## Hf<sub>4</sub>CN<sub>3</sub> (Pm-3m)
r²SCAN results
dimensionless electron–phonon coupling (EPC) strength λ: 0.65
share of the total EPC constant due to the three lowest-frequency phonon branches: 24 %
SC transition temperature (Tc): 5.5 K
anisotropic T<sub>c</sub>: 6.0 K
McMillan T<sub>c</sub>: 6.5 K
superconducting transition temperature from the Allen–Dynes formula: 6.8 K

## CaO<sub>2</sub> (calcium peroxide) (Immm), holes
HSE06 + spin-orbit coupling results
Seebeck coefficient at 300 K and a carrier concentration of 1e+18 cm⁻³: 603 uV/K
Seebeck coefficient at 300 K and a carrier concentration of 1e+19 cm⁻³: 406 uV/K
Seebeck coefficient at 300 K and a carrier concentration of 1e+20 cm⁻³: 215 uV/K
Seebeck coefficient at 300 K and a carrier concentration of 1e+21 cm⁻³: 76 uV/K